Computed values

TiSnS2Se2 in Cm, sheet, 1 layer
functional: r2SCAN+D3(BJ)
formation energy: -0.83 eV/atom

Pt2GeSi in Pmc21
functional: DFT (PBE)
density of states within about 0.4 eV of the Fermi level: 0.260 states/eV per atom

antimonselite (diantimony triselenide)
functional: r2SCAN+D4
computed widest gap near the Fermi level: 1.083 eV
computed gap between filled and empty levels: 1.083 eV
measured: band gap = 1.18 eV (298 K)

cassiterite (tin(IV) oxide), (001) surface plane, d_slab = 6.4 Å
functional: DFT (LDA)
electron affinity: 6.46 eV
measured: SnO2 (P42/mnm): electron affinity = 4.8 eV

ZrHfN₂ in P4/mmm
functional: DFT (PBE)
remark: doubtful: it includes the strain energy of another functional's geometry
formation energy: -1.86 eV/atom

MoSiC2 in P3m1, Cr substituting for Mo (site 2 of 2), 1 in 8
functional: DFT (PBE)
density of states within about 0.4 eV of the Fermi level: 0.396 states/eV per atom
spin polarisation near the Fermi level: -1.08 %
net spin moment of the cell: 0.962 μB

Bi₂InSbTe₆, sheet
functional: DFT (PBE)
computed widest gap near the Fermi level: 0.394 eV
computed gap between filled and empty levels: 0.394 eV

manganous oxide in R3̄m, neutral O self-interstitial, 28 atoms per supercell
functional: DFT (PBEsol)
net spin moment of the cell: 2 μB
largest spin moment on one atom: 4.290 μB

BiSbSTe₂ in R3m
functional: revPBE+D3
formation energy: -0.22 eV/atom

MoGeSi in I4mm, (110) surface plane, d_slab = 7.0 Å
functional: DFT (PBEsol)
density of states within about 0.2 eV of the Fermi level: 0.741 states/eV per atom

epsilon-dititanium nitride, (001) surface plane, d_slab = 7.5 Å
functional: DFT (PBE)
density of states within about 0.2 eV of the Fermi level: 0.942 states/eV per atom

corundum-type dicobalt trioxide
functional: DFT (r2SCAN)
remark: doubtful: it includes the strain energy of another functional's geometry
formation energy: -1.33 eV/atom

Sc₅InN₆ in P2/m
functional: DFT (PBE)
volume: 11.8 Å³/atom

CrWN2 in Pmm2, Ta substituting for W, 12.5% Ta
functional: DFT (r2SCAN)
density of states within about 0.4 eV of the Fermi level: 0.608 states/eV per atom

rutile-type zirconium(IV) oxide
functional: r2SCAN+D3(BJ)
computed widest gap near the Fermi level: 4.149 eV
computed gap between filled and empty levels: 4.149 eV
measured: ZrO2 (phase not stated): band gap = 5.8 eV (gate oxide)

Ga₂AlAs₃ in I4̄m2, (100) surface plane, d_slab = 10.2 Å
functional: DFT (LDA)
remark: doubtful: it includes the strain energy of another functional's geometry
surface energy: 0.83 J/m2